HSE06 hybrid DFT gives a Cs_i[0] center in Mo2FeCsO8 in #147 (36 atoms per supercell, pure elements as reference) (remark: not the ground state; doubtful: it includes the strain energy of another functional's geometry) a formation energy of -0.77 eV. rVV10 predicts that Pd$_{Si}$ in hexagonal MoSi$_2$ (on 1 of 18 sublattice sites) (remark: doubtful: it includes the strain energy of another functional's geometry) has a substitution energy E$_{sub}$ of 0.66 eV. r2SCAN+rVV10 predicts that Se substituting for Br in WOBr2I2 in C2/m (1 in 10) has a near-Fermi-level density of states (DOS, window half-width ≈ 0.4 eV) of 0.288 states/eV per atom. r2SCAN meta-GGA predicts that Mo$_4$GaGeC$_2$ in P$\bar{6}$m2, hexagonal has a near-Fermi-level density of states (DOS, window half-width ≈ 0.4 eV) of 0.547 states/eV per atom. r2SCAN meta-GGA predicts that the (11-20) surface of RuRh2 in P-3m1 (6.7 Å film) has a mean nearest-neighbour distance of 2.554 Å, a slab thickness between the outermost nuclei of 5.153 Å and a shortest nearest-neighbor distance of 2.506 Å. DFT (PBEsol) predicts that a CaVGe$_3$(11$\bar{2}$0) slab in P6$_3$/mmc, hexagonal (6.1 Å slab) has an E$_{vac}$ − E$_F$ of 4.58 eV. HSE12+SOC predicts that ordered In$_{0.5}$Al$_{0.5}$P$_{0.5}$Sb$_{0.5}$ in P2$_1$/m, monoclinic has a computed VBM–CBM gap of 0.00 eV. HSE06 hybrid DFT gives V$_{Cu}^{0}$ in Mg$_4$Rh$_2$AuCu in R$\bar{3}$m, rhombohedral (32 atoms/cell) a near-Fermi-level density of states (DOS, window half-width ≈ 0.4 eV) of 0.307 states/eV per atom. r2SCAN meta-GGA predicts that a BaTiS$_4$(001) slab in C2/c, monoclinic (13.9 Å slab) has a computed minimum direct band gap of 1.673 eV. HSE12s predicts that an ordered Ta$_{0.8}$Nb$_{0.2}$C(001) slab in I4/m, tetragonal (6.7 Å slab) has a near-Fermi-level density of states (DOS, window half-width ≈ 0.2 eV) of 0.270 states/eV per atom. DFT-LDA predicts that Pb substituting for Mo in MoP in P3m1 (1 in 18) (remark: doubtful: it includes the strain energy of another functional's geometry) has a substitution energy E$_{sub}$ of 6.24 eV. r2SCAN meta-GGA gives a SrMgAu$_2$Ga$_2$(10$\bar{1}$0) slab in P$\bar{3}$m1, trigonal (7.7 Å slab) an E$_{vac}$ − E$_F$ of 3.41 eV. DFT (PBEsol) predicts that a CaNbRh$_2$(110) slab in P4/mmm, tetragonal (11.1 Å slab) has a near-Fermi-level density of states (DOS, window half-width ≈ 0.2 eV) of 0.773 states/eV per atom. MACE-MPA-0 (machine-learned potential) gives a Mg$_4$PdAl(100) slab in I422, tetragonal (6.7 Å slab) a γ$_{surf}$ of 0.87 J m-2. DFT (PBEsol) predicts that Sb$_{Si}$ (site 2 of 2) in LuSi$_2$NbO$_8$ in I$\bar{4}$, tetragonal (on 1 of 8 sublattice sites) (remark: doubtful) has a substitution energy E$_{sub}$ of 6.34 eV. DFT (PBEsol) predicts that a MoCo$_3$Si$_5$(11$\bar{2}$0) slab in P3m1, trigonal (3.8 Å slab) has an E$_{vac}$ − E$_F$ of 4.76 eV. HISS gives a Cs$_2$TeCl$_4$Br$_2$(100) slab in I4/mmm, tetragonal (3.8 Å slab) an ionisation energy of 6.99 eV. HISS predicts that a Ti$_3$Nb$_2$Ru$_5$(110) slab in P2/m, monoclinic (11.2 Å slab) (remark: doubtful: it includes the strain energy of another functional's geometry) has a γ$_{surf}$ of 3.02 J m-2. PET-OMAD-S (machine-learned potential) gives Li2PbGeCl6 in R3 a C$_{44}$ of 8.10 GPa, a Poisson's ratio (Hill) of 0.312, a polycrystalline longitudinal sound velocity of 2.782 km/s, a shear sound speed (polycrystalline) of 1.455 km/s and a Debye temperature from elastic constants of 169.2 K. DFT-LDA gives P$_{Se}$ (site 1 of 5) in HfSSe in P1, triclinic (on 1 of 10 sublattice sites) (remark: doubtful: it includes the strain energy of another functional's geometry) a substitution energy E$_{sub}$ of 1.89 eV. SevenNet-0 (machine-learned potential) gives MgBeSnPbP$_4$ in I$\bar{4}$, tetragonal a G$_{VRH}$ of 14.35 GPa, a VRH Young's modulus of 39.72 GPa, a C$_{11}$ of 66.10 GPa, a C$_{12}$ of 49.53 GPa, a C$_{13}$ of 52.00 GPa and a C$_{33}$ of 78.80 GPa. r2SCAN meta-GGA gives a neutral H interstitial in Pt3B in P2221 (32-atom cell) a maximum atomic displacement in the host lattice of 0.090 Å. r2SCAN meta-GGA predicts that BaMo$_3$Se$_3$ in P6$_3$/m, hexagonal has an E$_{form}$ of -0.98 eV/atom. HSE06 hybrid DFT predicts that La substituting for Sc in Sc2Pd5Al in Pbam (1 in 8) has a substitution energy E$_{sub}$ of 1.09 eV. r2SCAN+SOC gives a Hf$_2$ZrC$_3$(110) slab in I4/mmm, tetragonal (4.6 Å slab) (remark: doubtful) an E$_{vac}$ − E$_F$ of 3.04 eV. DFT (PBEsol) predicts that Cr$_{Al}$ in B20 PdAl (on 1 of 16 sublattice sites) has a near-Fermi-level density of states (DOS, window half-width ≈ 0.4 eV) of 0.333 states/eV per atom, a spin polarization around the Fermi energy of 23.66 %, a total spin moment m$_s$ of the cell of 2.516 Bohr magnetons and a largest local magnetic moment (spin contribution) of 3.036 Bohr magnetons. HSE06 hybrid DFT gives V$_{O}^{0}$ (site 1 of 3) in Sr$_2$PbSnO$_6$ in P2$_1$/c, monoclinic (40 atoms/cell) a computed largest eigenvalue gap in the neighborhood of the Fermi level of 1.804 eV and a computed HOMO-LUMO gap of 1.804 eV. SCAN+rVV10 gives AlSe in R$\bar{3}$m, rhombohedral an average volume per atom of 25.1 Å³ per atom. SCAN+rVV10 gives ScIn$_2$N$_3$ in Immm, orthorhombic a directional harmonic mean hole mass ⟨1/m$_h$*⟩⁻¹ of 0.445 m0. DFT (PBEsol) gives the (100) surface of NaMg2InSe4 in I-42m (9.4 Å film) an ionisation energy of 5.46 eV. r2SCAN meta-GGA gives a neutral Ti-on-Y antisite in Mg6YTi in P4/mmm (32-atom cell) a near-Fermi-level density of states (DOS, window half-width ≈ 0.4 eV) of 0.590 states/eV per atom, a spin polarization around the Fermi energy of -6.47 %, a total spin moment m$_s$ of the cell of 10.07 Bohr magnetons and a largest local magnetic moment (spin contribution) of 1.743 Bohr magnetons. PBEsol+D3(BJ) predicts that K2NaGaH6 in Fm-3m has a CBM effective mass of 0.34 m0.